Relaxed structures from a DFT study of interstitial H near the interface of HfO2 on In-terminated InAs(001)

They can include metastable forms and reference structures, such as a clean host or a free molecule. Learned potentials proposed many of the starting structures, and made any amorphous part.

A periodic cell (As80H5Hf84In96O190, charge +1), relaxed in HSE06:
455
Lattice="12.2171 12.2171 0 -12.2171 12.2171 0 -0.5656 0.4822 28.2393" pbc="T T T"
O -11.291 12.957 0.047
O 0.918 12.969 0.048
In -6.294 15.511 0.232
In 5.913 15.507 0.244
In -0.13 2.752 0.274
In -0.156 14.992 0.252
In -3.604 6.893 0.414
In -3.602 19.104 0.415
In -2.907 11.902 0.467
In 9.316 11.895 0.451
In 2.74 6.544 0.785
In -9.332 12.323 0.764
In 2.878 12.328 0.758
In 2.736 18.762 0.781
As -1.564 7.959 1.631
As -1.564 20.18 1.628
As 1.222 4.634 1.75
As -4.837 4.916 1.738
As 1.213 16.856 1.744
As -4.837 17.132 1.739
As -4.849 10.793 1.793
As 7.37 10.799 1.786
As -7.697 8.031 1.878
As 4.524 8.036 1.874
As -1.823 13.84 1.856
As 10.393 13.829 1.855
As -7.636 13.907 1.937
As 4.571 13.908 1.94
As 1.32 10.705 2.052
As 1.319 22.917 2.051
In -0.319 6.228 3.225
In -0.321 18.45 3.225
In 2.906 3.235 3.276
In -3.197 9.288 3.264
In 9.018 9.289 3.261
In -3.35 15.507 3.277
In 2.895 15.457 3.275
In 8.869 15.506 3.271
In -6.328 6.345 3.382
In 5.888 6.346 3.381
In -6.238 12.33 3.441
In 5.98 12.332 3.438
In 12.003 12.35 3.387
In -0.213 12.357 3.384
In 2.903 9.28 3.525
In 2.898 21.494 3.528
As 1.355 1.71 4.823
As -1.775 4.728 4.834
As 1.274 7.681 4.843
As 1.354 13.929 4.827
As -1.776 16.949 4.837
As 1.271 19.898 4.848
As 4.347 4.788 4.858
As -4.734 7.826 4.865
As 7.483 7.828 4.864
As -1.773 10.844 4.878
As 10.441 10.841 4.88
As -4.76 13.94 4.897
As 7.458 13.942 4.893
As 4.344 17.005 4.857
As -7.792 10.855 4.979
As 4.429 10.857 4.978
In -0.188 3.219 6.343
In -0.207 9.288 6.339
In -0.19 15.436 6.346
In -0.21 21.505 6.346
In 2.804 6.246 6.424
In -3.269 6.264 6.383
In -6.252 9.315 6.443
In 5.966 9.317 6.445
In -9.377 12.408 6.395
In -3.254 12.382 6.417
In 2.842 12.407 6.395
In 8.962 12.384 6.416
In -6.343 15.459 6.371
In 5.873 15.459 6.368
In -3.271 18.484 6.386
In 2.804 18.462 6.426
As -1.692 1.686 7.894
As -1.73 7.781 7.902
As 4.375 7.782 7.904
As 1.344 10.802 7.871
As -1.69 13.899 7.896
As -7.881 13.954 7.921
As 4.34 13.952 7.921
As -4.831 16.993 7.905
As 7.388 16.992 7.902
As -1.734 20 7.908
As 4.373 20.001 7.905
As 1.341 23.026 7.874
As 1.266 4.752 7.958
As -4.744 10.842 7.983
As 7.475 10.846 7.985
As 1.268 16.968 7.961
In -3.238 3.254 9.341
In -3.239 15.468 9.338
In 2.867 9.301 9.441
In -0.194 12.303 9.386
In -6.36 12.382 9.393
In 5.859 12.383 9.399
In 2.865 21.524 9.439
In -0.197 24.53 9.389
In 2.813 3.248 9.469
In -0.231 6.316 9.494
In 5.863 6.281 9.468
In -3.222 9.261 9.49
In 2.813 15.457 9.469
In -0.234 18.529 9.493
In 5.865 18.498 9.462
In -3.223 21.484 9.497
As -4.78 13.941 10.803
As 7.438 13.949 10.81
As 1.256 1.675 10.919
As 1.264 13.875 10.916
As -1.827 4.806 10.964
As 4.283 4.83 11.018
As -4.813 7.766 11.029
As 1.32 7.836 11.037
As -1.58 10.701 10.981
As -7.815 10.816 10.959
As 4.408 10.807 10.957
As -1.823 17.012 10.961
As 4.288 17.047 11.012
As -4.811 19.985 11.03
As 1.31 20.065 11.03
As -1.582 22.934 10.986
In -3.267 12.287 12.162
In 8.947 12.297 12.176
In -6.243 15.522 12.315
In 5.968 15.524 12.323
In -0.301 3.225 12.383
In 2.81 12.334 12.374
In -9.41 12.352 12.374
In -0.31 15.411 12.375
In -3.309 6.279 12.615
In 2.77 6.344 12.646
In -6.287 9.33 12.566
In 5.926 9.322 12.575
In -3.301 18.494 12.606
In 2.756 18.556 12.617
In -0.035 9.34 12.756
In -0.041 21.567 12.758
As -7.749 13.897 13.662
As -1.995 13.898 13.74
As 4.477 13.88 13.659
As 10.211 13.939 13.741
As -4.551 10.837 13.884
As 7.67 10.829 13.883
As 1.203 4.626 14.04
As 1.212 16.828 14
As -4.885 16.902 14.125
As -1.671 7.674 14.182
As 4.287 7.945 14.184
As -7.957 7.961 14.158
As 1.498 11.03 14.233
As -10.734 11.06 14.233
As 7.313 16.914 14.152
As -1.665 19.895 14.174
In -6.255 12.372 15.122
In 5.965 12.356 15.126
In -9.161 15.395 15.213
In 3.041 15.369 15.189
In -0.412 0.451 15.304
In -0.404 12.614 15.301
In 8.505 14.934 15.511
In -3.693 14.95 15.489
In -0.711 17.78 15.51
In -6.635 18.294 15.489
In 5.511 18.304 15.471
In -0.73 5.574 15.559
In -2.885 9.536 15.595
In -2.888 21.737 15.602
In -8.985 9.744 15.912
In 3.22 9.708 15.949
O -1.166 10.768 16.029
O 3.874 17.096 16.045
O -1.206 23.046 16.013
O 3.911 4.891 16.067
O -2.131 16.357 16.11
O -2.247 4.227 16.196
O -7.084 10.817 16.227
O 5.135 10.814 16.227
O -5.556 13.9 16.446
O 6.678 13.892 16.45
O -9.551 13.945 16.576
O 2.639 13.925 16.552
O -0.185 2.029 16.782
O -0.199 14.163 16.796
H -3.985 9.315 16.9
H 8.225 9.329 16.911
H -4.047 5.817 17.133
O 9.396 13.949 17.209
O -2.843 13.955 17.197
O 1.559 9.241 17.31
O 1.522 21.499 17.262
O 5.625 6.312 17.642
O -1.315 20.583 17.602
O -0.458 5.373 17.725
O -3.939 6.562 17.73
O -1.332 8.308 17.655
Hf -0.296 10.072 17.73
O -0.434 17.609 17.681
O 5.589 18.488 17.655
O -3.772 18.752 17.661
Hf -0.347 22.362 17.712
Hf -1.536 3.246 17.845
O -8.107 9.046 17.808
O 4.122 9.051 17.808
Hf -1.527 15.449 17.816
Hf -10.79 13.928 18.012
Hf 1.421 13.89 18.004
Hf 3.875 5.275 18.074
Hf 3.837 17.436 18.059
Hf -6.545 10.368 18.178
Hf 5.674 10.355 18.177
O 0.777 11.915 18.276
O -11.461 11.964 18.268
Hf -6.376 14.024 18.285
Hf 5.83 14.012 18.285
O 4.646 15.512 18.27
O -7.536 15.557 18.313
O -4.7 11.411 18.54
O 7.522 11.414 18.54
O -7.307 12.275 18.506
O 4.899 12.271 18.505
Hf -1.975 18.953 18.508
O 2.268 3.909 18.558
Hf -1.99 6.727 18.629
O -2.109 10.903 18.592
O 10.1 10.925 18.606
O 2.246 16.113 18.559
O 2.297 6.525 18.69
O 2.328 18.763 18.671
Hf -3.149 12.725 18.802
Hf 9.055 12.738 18.824
O -5.271 8.914 18.961
O 6.925 8.887 18.972
Hf -5.13 19.025 18.991
Hf 2.483 20.923 18.961
O -2.533 4.624 19.143
Hf 2.575 8.667 19.082
O 0.087 3.102 19.206
Hf -5.486 6.873 19.234
O 0.088 15.306 19.183
O -2.462 16.809 19.152
O -4.668 14.252 19.28
O 7.534 14.273 19.293
Hf 0.779 5.159 19.444
Hf 0.754 17.375 19.433
O -2.19 14.338 19.65
O 0.445 21.853 19.637
O -2.208 2.158 19.657
O 0.468 9.61 19.673
Hf -3.565 9.971 19.717
Hf 8.632 9.969 19.724
O -9.335 10.584 19.714
O -9.641 13.49 19.66
O 2.569 13.456 19.651
O 2.91 10.566 19.777
O -3.246 7.786 19.874
O -3.196 20.005 19.861
O -0.484 6.857 20.012
O 4.345 17.247 20.036
O -0.432 19.089 19.977
O -5.018 5.114 20.131
O 4.353 5.099 20.05
O -7.445 7.648 20.141
O -4.97 17.302 20.083
O 4.348 7.904 20.188
O -6.925 10.401 20.245
O 5.352 10.445 20.245
Hf -8.755 15.424 20.233
Hf 3.409 15.395 20.261
Hf -3.745 15.725 20.327
Hf -10.997 11.524 20.361
Hf 1.231 11.513 20.361
O -7.187 14.089 20.424
O 5.009 14.101 20.437
Hf 8.438 15.747 20.35
Hf -7.988 12.107 20.463
Hf 4.24 12.105 20.471
O -0.475 12.532 20.58
O 11.724 12.534 20.578
O -3.192 11.851 20.726
O 9.005 11.854 20.744
O 2.141 4.904 20.99
O 2.134 17.18 20.966
O 1.931 20.147 20.982
Hf -0.688 2.381 21.114
O 1.842 7.847 21.093
Hf -0.672 14.6 21.092
O -1.981 9.538 21.225
O -1.972 21.754 21.215
Hf -0.032 8.456 21.302
Hf -0.017 20.665 21.25
O -0.289 4.532 21.401
Hf 3.471 6.504 21.413
O -0.277 16.747 21.383
Hf 3.509 18.738 21.359
O -5.276 7.332 21.547
Hf 5.619 8.899 21.507
O -5.324 19.529 21.476
Hf -6.547 8.938 21.558
O -4.525 9.791 21.712
O 7.687 9.768 21.692
O 1.228 2.52 21.827
O -9.577 12.169 21.808
O 2.642 12.184 21.818
O 1.284 14.764 21.762
O -6.408 12.333 21.899
O 5.81 12.352 21.906
O -2.501 3.249 21.998
O -3.311 5.862 22.048
Hf -3.303 7.976 22.027
O -5.248 15.511 22.022
O -2.48 15.463 21.984
O -3.321 18.081 22.042
Hf -3.32 20.18 22.006
Hf -1.633 11.527 22.082
Hf 10.575 11.51 22.084
O 6.965 15.526 22.052
O 0.407 22.665 22.148
O 0.404 10.444 22.167
O -8.487 15.127 22.27
O 3.733 15.166 22.295
Hf -5.301 17.532 22.333
Hf -5.274 5.32 22.411
O -7.204 17.842 22.515
O 5.046 17.912 22.505
Hf -6.709 14.172 22.586
Hf 5.5 14.182 22.601
O -1.33 19.687 22.636
O -1.051 1.171 22.707
O -1.336 7.47 22.674
O -8.042 8.157 22.701
O -1.005 13.402 22.706
Hf -1.645 5.091 22.828
O 4.224 8.062 22.779
Hf -1.639 17.323 22.804
Hf 1.425 4.462 22.883
Hf 1.445 16.703 22.86
O 5.59 10.105 23.233
Hf -5.049 11.438 23.192
Hf 7.151 11.414 23.172
Hf -9.891 13.669 23.22
Hf 2.316 13.68 23.217
O 2.737 5.884 23.303
O -6.592 10.12 23.289
O 2.768 18.123 23.255
O 9.038 12.246 23.422
O -3.169 12.284 23.387
O 0.093 5.623 23.839
O 0.11 17.857 23.809
O -3.599 8.067 23.985
O -1.371 10.644 24.048
Hf -2.363 14.173 23.981
Hf 9.834 14.158 23.998
O -3.593 20.288 23.967
O -1.368 22.831 24.043
O -1.127 3.509 24.141
O -8.124 13.264 24.075
O -5.509 13.298 24.083
O 4.08 13.278 24.073
O 6.706 13.291 24.084
O -1.12 15.749 24.123
O 1.89 3.158 24.315
O -11.203 12.645 24.343
O 1.863 15.388 24.3
O -5.326 17.567 24.342
O -5.362 5.338 24.398
Hf 4.525 6.158 24.424
Hf 0.72 10.601 24.392
O 1.03 12.643 24.358
Hf 4.521 18.363 24.427
Hf 0.725 22.82 24.38
Hf -7.96 9.264 24.553
Hf 4.268 9.258 24.562
O -2.379 5.739 24.694
O 0.385 8.595 24.719
O -9.47 10.595 24.714
O 2.746 10.582 24.718
O -2.363 17.973 24.672
O 0.406 20.813 24.697
Hf -1.62 7.83 24.826
Hf -1.608 20.065 24.791
O -3.812 15.242 24.895
O 8.394 15.248 24.909
O -6.452 7.825 25.021
O 7.757 10.535 24.97
O -4.433 10.555 24.981
O 5.768 7.823 25.056
O 3.201 19.86 25.247
O 3.196 7.653 25.267
O 4.132 16.744 25.378
O -8.074 16.764 25.402
O -1.568 13.175 25.527
O 10.647 13.159 25.53
Hf -0.62 4.809 25.726
Hf -4.739 8.591 25.719
Hf 7.492 8.575 25.723
Hf -2.58 11.213 25.689
Hf 9.615 11.202 25.66
Hf -0.613 17.04 25.704
Hf -3.937 4.867 25.93
Hf -3.94 17.096 25.882
Hf 3.904 12.248 25.997
Hf -8.299 12.252 26
Hf -5.195 14.049 25.958
Hf 7.008 14.042 25.959
O -2.51 21.351 26.037
Hf 1.356 7.376 26.119
O -2.507 9.139 26.053
O -7.188 10.42 26.069
O 5.033 10.433 26.065
Hf 1.356 19.601 26.113
O 1.387 5.342 26.183
O 1.392 17.569 26.168
O -0.665 19.049 26.232
Hf 2.559 3.675 26.284
O -0.671 6.816 26.259
O 0.211 11.121 26.33
Hf -11.857 13.226 26.298
Hf 0.356 13.234 26.303
Hf 2.548 15.888 26.279
O 0.235 23.334 26.324
O -9.779 13.667 26.462
O 2.433 13.676 26.468
O 0.275 3.128 26.585
O -4.116 6.767 26.622
O 0.279 15.356 26.576
O -4.113 18.973 26.625
O -3.974 12.721 26.664
O 8.23 12.709 26.651
O -6.917 13.463 26.668
O 5.286 13.46 26.666
O -2.172 4.349 26.982
O 6.921 15.846 26.998
O -5.292 15.861 26.974
O -2.16 16.573 26.957
H 2.882 6.716 27.437
H 2.883 18.944 27.431
O -5.306 8.894 27.657
O 6.924 8.897 27.658
O -2.12 11.179 27.699
O 10.096 11.174 27.674
O 1.003 8.456 27.762
O 1.002 20.676 27.758
O -8.701 11.51 27.866
O 3.507 11.509 27.861
O -8.8 16.271 27.97
O 3.415 16.283 27.956
In -0.392 10.027 28.21
In -7.036 10.112 28.227
In 5.189 10.116 28.22
In -0.392 22.251 28.197

A periodic cell (As80H5Hf84In96O190, net moment 1 μB), relaxed in HSE06:
455
Lattice="12.2171 12.2171 0 -12.2171 12.2171 0 -0.5656 0.4822 28.2393" pbc="T T T"
O 0.887 12.964 0.04
O -11.324 12.971 0.058
In -0.173 14.985 0.246
In -6.308 15.518 0.227
In 5.904 15.521 0.228
In -0.165 2.766 0.26
In -3.599 6.892 0.415
In 9.314 11.904 0.445
In -3.609 19.106 0.415
In -2.905 11.897 0.463
In -9.336 12.348 0.734
In 2.872 12.351 0.725
In 2.735 6.541 0.777
In 2.738 18.757 0.775
As -1.563 7.97 1.628
As -1.568 20.194 1.609
As 1.208 4.642 1.742
As -4.843 4.922 1.732
As 1.208 16.856 1.73
As -4.847 17.14 1.734
As -4.849 10.799 1.794
As 7.367 10.809 1.776
As -7.699 8.033 1.871
As 4.515 8.038 1.87
As -1.833 13.84 1.856
As 10.381 13.838 1.856
As -7.642 13.917 1.931
As 4.572 13.916 1.923
As 1.325 10.724 2.038
As 1.323 22.939 2.035
In -0.317 6.244 3.222
In 9.021 9.307 3.245
In -0.317 18.47 3.196
In 2.899 3.249 3.264
In -3.193 9.298 3.263
In -3.355 15.52 3.265
In 2.902 15.469 3.255
In 8.864 15.519 3.268
In -6.325 6.357 3.377
In 5.887 6.359 3.377
In -6.24 12.343 3.43
In 5.984 12.347 3.422
In -0.206 12.369 3.376
In 12.007 12.364 3.374
In 2.901 9.297 3.513
In 2.897 21.511 3.508
As 1.353 1.726 4.817
As -1.776 4.743 4.828
As 4.342 4.803 4.849
As 1.275 7.701 4.837
As 7.488 7.848 4.847
As 1.362 13.949 4.81
As -1.776 16.981 4.803
As 4.348 17.016 4.847
As 1.271 19.912 4.824
As -4.731 7.839 4.862
As -1.769 10.861 4.872
As 10.445 10.855 4.867
As -4.768 13.96 4.883
As 7.456 13.955 4.887
As -7.796 10.871 4.964
As 4.436 10.874 4.959
In -0.185 3.238 6.338
In -0.197 9.315 6.334
In -0.175 15.489 6.302
In -0.206 21.516 6.326
In -3.264 6.279 6.38
In 2.809 6.269 6.417
In -6.254 9.337 6.427
In 5.979 9.342 6.426
In -9.378 12.423 6.384
In -3.253 12.411 6.397
In 2.861 12.434 6.373
In 8.968 12.4 6.404
In -6.344 15.48 6.361
In 5.882 15.479 6.363
In -3.26 18.51 6.365
In 2.807 18.484 6.404
As 1.365 10.838 7.849
As -1.695 13.976 7.834
As -1.686 1.7 7.884
As -1.725 7.807 7.891
As 4.389 7.812 7.883
As -7.883 13.973 7.908
As 4.353 13.973 7.914
As -4.825 17.027 7.877
As 1.279 16.995 7.945
As 7.396 17.008 7.902
As -1.723 20.015 7.897
As 4.371 20.023 7.884
As 1.345 23.03 7.856
As 1.27 4.777 7.952
As -4.752 10.877 7.958
As 7.486 10.862 7.975
In -3.226 3.268 9.34
In -0.17 12.413 9.291
In -3.23 15.519 9.318
In 5.877 6.31 9.446
In -9.347 9.321 9.433
In 2.897 9.34 9.42
In -6.362 12.409 9.387
In 5.88 12.409 9.393
In 5.863 18.528 9.444
In -0.197 24.527 9.369
In 2.814 3.265 9.461
In -0.215 6.357 9.486
In -3.226 9.299 9.456
In 2.837 15.498 9.457
In -0.216 18.555 9.489
In -3.214 21.495 9.488
As -1.595 10.851 10.841
As -4.79 14.004 10.769
As 7.461 13.958 10.815
As 1.263 1.665 10.887
As -7.813 10.835 10.949
As 1.284 13.92 10.892
As -1.794 4.82 10.951
As 4.292 4.866 10.985
As -4.82 7.807 10.996
As 1.342 7.894 11.01
As 4.43 10.84 10.957
As -1.81 17.044 10.957
As 4.314 17.069 11.011
As -4.805 20.005 11.025
As 1.334 20.073 11.038
As -1.573 22.936 10.979
In -3.259 12.377 12.123
In 8.956 12.288 12.188
In -6.248 15.563 12.305
In 6.017 15.564 12.325
In -0.286 3.203 12.363
In -9.42 12.355 12.373
In 2.857 12.41 12.361
In -0.281 15.451 12.367
In -3.333 6.274 12.553
In 2.792 6.383 12.617
In -6.293 9.351 12.568
In 5.953 9.355 12.582
In 0.021 9.598 12.558
In -3.3 18.513 12.609
In 2.799 18.58 12.637
In -0.026 21.577 12.759
As -7.761 13.926 13.63
As -1.976 13.947 13.729
As 4.52 13.93 13.672
As 10.232 13.925 13.743
As -1.846 8.153 13.772
As -4.602 10.965 13.83
As 7.709 10.819 13.921
As 1.271 4.605 13.95
As 1.247 16.842 14.012
As -4.883 16.917 14.127
As -7.911 7.965 14.185
As 4.3 7.967 14.173
As -10.726 11.061 14.244
As 1.532 11.108 14.207
As 7.386 16.913 14.151
As -1.646 19.893 14.175
H -1.013 7.289 14.753
In -6.309 12.424 15.127
In 5.98 12.356 15.123
In -9.151 15.396 15.214
In 3.082 15.402 15.229
In -0.415 0.441 15.34
In -0.374 12.674 15.292
In -2.94 9.752 15.526
In 8.526 14.877 15.546
In -3.688 14.957 15.496
In -0.697 17.772 15.515
In -6.643 18.304 15.491
In 5.611 18.31 15.489
In -0.689 5.339 15.602
In -2.825 21.699 15.679
In -8.991 9.734 15.948
In 3.23 9.72 15.942
O -1.167 10.856 16.034
O 3.9 4.907 16.066
O -2.133 16.362 16.12
O 3.928 17.132 16.056
O -1.162 23.028 16.063
O -2.227 4.047 16.242
O -7.078 10.841 16.219
O 5.132 10.825 16.23
O -5.548 13.936 16.439
O 6.7 13.907 16.445
O 2.696 13.945 16.584
O -9.503 13.957 16.599
O -0.133 2.003 16.805
H -3.926 9.27 16.846
O -0.152 14.21 16.784
H 8.215 9.31 16.924
O 9.455 13.814 17.218
O -2.807 13.936 17.181
O 1.579 9.28 17.289
O 1.569 21.496 17.315
O 5.616 6.322 17.637
O -1.255 8.304 17.599
O 5.634 18.551 17.638
O -1.307 20.563 17.592
O -3.77 6.506 17.669
Hf -0.296 10.075 17.707
O -0.431 17.591 17.686
O -3.783 18.751 17.663
O -0.438 5.242 17.784
O 4.126 9.044 17.803
O -8.091 9.071 17.803
Hf -1.506 15.448 17.822
Hf -0.28 22.322 17.752
Hf -1.52 3.162 17.914
Hf -10.748 13.908 18.041
Hf 1.45 13.901 18.021
Hf 3.854 5.296 18.075
Hf 3.874 17.523 18.067
Hf -6.533 10.371 18.172
Hf 5.671 10.355 18.188
O -11.429 11.949 18.326
O 0.791 11.945 18.296
Hf -6.369 14.043 18.285
Hf 5.841 14.04 18.284
O -7.515 15.589 18.324
O 4.702 15.589 18.304
Hf -1.962 6.69 18.494
O -4.672 11.396 18.5
O 7.53 11.367 18.546
O -7.297 12.295 18.497
O 4.921 12.289 18.496
O 2.286 16.154 18.546
Hf -1.979 18.934 18.508
O 2.279 3.914 18.573
O -2.097 10.877 18.597
O 2.284 6.535 18.708
O 10.115 10.87 18.652
O 2.298 18.769 18.686
Hf -3.128 12.71 18.791
Hf 9.069 12.679 18.838
Hf -5.119 6.802 18.997
O -5.286 8.887 18.953
O 6.897 8.868 19.004
Hf -5.143 19.011 18.994
Hf 2.572 8.676 19.075
O -2.468 16.804 19.147
Hf 2.579 20.904 19.084
O -2.486 4.555 19.2
O 0.115 15.308 19.194
O 0.125 3.024 19.259
O -4.648 14.241 19.264
O 7.556 14.242 19.265
Hf 0.776 17.381 19.434
Hf 0.768 5.13 19.485
O -2.18 14.339 19.634
O 0.466 9.602 19.655
Hf 8.625 9.936 19.744
Hf -3.575 9.956 19.713
O 2.9 10.593 19.747
O -9.586 13.53 19.687
O 2.619 13.534 19.661
O 10.013 14.306 19.692
O 0.467 21.826 19.686
O -9.316 10.597 19.768
O -3.192 7.77 19.857
O -3.205 19.987 19.87
O 4.359 5.142 20.046
O -0.464 6.836 19.988
O 4.357 17.354 20.041
O -0.465 19.071 19.98
O -4.987 5.075 20.099
O -4.981 17.283 20.081
O -7.888 7.932 20.19
O 4.316 7.926 20.194
O -6.868 10.46 20.232
O 5.331 10.459 20.244
Hf -8.713 15.445 20.232
Hf 3.482 15.449 20.217
Hf -3.745 15.717 20.32
Hf -11.004 11.485 20.421
Hf 1.207 11.481 20.379
O -7.142 14.11 20.426
O 5.056 14.117 20.416
Hf 8.451 15.707 20.352
Hf -7.978 12.132 20.461
Hf 4.229 12.133 20.454
O -0.486 12.525 20.58
O 11.722 12.503 20.619
O -3.205 11.843 20.714
O 8.981 11.817 20.785
O 2.16 4.874 21.018
O 2.141 17.125 20.982
Hf -0.685 2.357 21.146
O 1.825 7.851 21.111
Hf -0.681 14.591 21.101
O 1.832 20.071 21.106
O -2.003 9.53 21.23
Hf -0.071 8.409 21.255
Hf -0.065 20.626 21.277
O -2.005 21.73 21.26
O -0.286 4.525 21.412
Hf 3.452 6.513 21.423
O -0.292 16.75 21.394
Hf 3.458 18.736 21.413
O -5.342 7.315 21.468
Hf -6.607 8.914 21.503
Hf 5.605 8.903 21.5
O -5.352 19.511 21.476
O 7.658 9.743 21.707
O -4.548 9.769 21.691
O -9.576 12.17 21.828
O 2.626 12.176 21.803
O 1.217 14.741 21.832
O 1.201 2.507 21.889
O -6.424 12.341 21.919
O 5.792 12.352 21.904
O -2.5 3.236 22.015
Hf -3.346 7.96 22.01
O -2.493 15.45 21.982
O -5.243 15.502 22.031
O 6.959 15.512 22.043
Hf -3.353 20.155 22.024
O -3.344 5.861 22.059
Hf -1.651 11.51 22.078
Hf 10.56 11.491 22.112
O -3.347 18.06 22.051
O 0.381 10.442 22.159
O 0.389 22.648 22.184
Hf -5.32 5.316 22.333
O -8.484 15.099 22.273
O 3.72 15.123 22.261
Hf -5.326 17.517 22.332
O -7.233 17.816 22.524
O 4.994 17.84 22.515
Hf -6.701 14.172 22.604
Hf 5.497 14.179 22.598
O -1.065 1.147 22.737
O -1.364 7.453 22.654
O -1.045 13.384 22.704
O -1.366 19.652 22.661
Hf -1.663 5.093 22.819
O 4.224 8.05 22.784
O -7.996 8.063 22.781
Hf -1.657 17.309 22.812
Hf 1.414 4.455 22.904
Hf 1.418 16.679 22.874
O -6.631 10.098 23.241
O 5.569 10.109 23.228
Hf -5.072 11.407 23.18
Hf 7.139 11.408 23.163
Hf -9.885 13.662 23.239
Hf 2.312 13.668 23.211
O 2.717 5.891 23.32
O 2.725 18.105 23.303
O -3.193 12.254 23.387
O 9.024 12.236 23.462
O 0.074 5.627 23.839
O 0.083 17.837 23.829
O -3.617 8.07 23.974
O -1.385 10.628 24.049
Hf -2.394 14.158 23.974
Hf 9.83 14.159 24.013
O -3.618 20.273 23.982
O -1.132 3.511 24.145
O -8.122 13.264 24.11
O -5.51 13.28 24.095
O 4.074 13.272 24.085
O 6.692 13.284 24.083
O -1.146 15.731 24.131
O -1.377 22.828 24.073
O 1.906 3.16 24.338
O -5.358 5.352 24.349
O 1.881 15.376 24.314
O -5.347 17.56 24.344
Hf 4.508 6.157 24.43
Hf 0.708 10.596 24.374
O -11.198 12.641 24.368
O 1.017 12.641 24.353
Hf 4.514 18.371 24.425
Hf 0.722 22.811 24.398
Hf -7.956 9.254 24.566
Hf 4.255 9.258 24.56
O -2.392 5.741 24.686
O 0.372 8.594 24.71
O -9.474 10.58 24.72
O 2.732 10.581 24.709
O -2.387 17.96 24.685
O 0.378 20.806 24.714
Hf -1.632 7.833 24.804
Hf -1.633 20.052 24.811
O -3.833 15.237 24.902
O 8.374 15.243 24.903
O -4.462 10.542 24.977
O 7.729 10.527 24.967
O -6.463 7.82 25.069
O 5.749 7.82 25.063
O 3.179 7.66 25.269
O 3.184 19.869 25.266
O -8.089 16.775 25.43
O 4.127 16.761 25.404
O -1.588 13.162 25.518
O 10.637 13.161 25.549
Hf -0.64 4.817 25.726
Hf -4.74 8.582 25.727
Hf 7.47 8.575 25.729
Hf -2.603 11.203 25.675
Hf 9.585 11.201 25.656
Hf -0.635 17.031 25.713
Hf -3.969 4.877 25.888
Hf -3.961 17.09 25.884
O -2.525 9.132 26.045
Hf -8.305 12.248 26.012
Hf 3.894 12.246 25.993
Hf -5.209 14.038 25.965
Hf 6.989 14.041 25.953
O -2.541 21.348 26.045
Hf 1.338 7.382 26.114
O -7.183 10.43 26.069
O 5.02 10.431 26.063
Hf 1.342 19.593 26.115
O 1.368 5.35 26.192
O -0.691 6.826 26.249
O 1.371 17.562 26.183
O -0.688 19.039 26.247
Hf 2.538 3.684 26.304
O 0.209 11.117 26.322
Hf -11.873 13.225 26.311
Hf 0.336 13.228 26.292
Hf 2.539 15.893 26.283
O 0.249 23.334 26.347
O -9.787 13.664 26.512
O 2.419 13.664 26.493
O 0.267 3.135 26.585
O -4.128 6.759 26.627
O 0.263 15.348 26.571
O -4.133 18.968 26.629
O -3.988 12.709 26.666
O 8.211 12.712 26.651
O -6.926 13.457 26.693
O 5.271 13.458 26.671
O -2.19 4.347 26.971
O -5.311 15.855 26.979
O 6.895 15.857 26.976
O -2.181 16.561 26.968
H 2.877 6.724 27.43
H 2.883 18.936 27.428
O -5.295 8.902 27.668
O 6.907 8.897 27.666
O -2.128 11.172 27.687
O 10.087 11.179 27.668
O 0.993 8.458 27.76
O 0.994 20.67 27.76
O -8.7 11.498 27.879
O 3.5 11.501 27.863
O -8.821 16.292 27.992
O 3.396 16.285 27.97
In -0.391 10.038 28.199
In -7.031 10.113 28.229
In 5.176 10.119 28.22
In -0.395 22.256 28.196
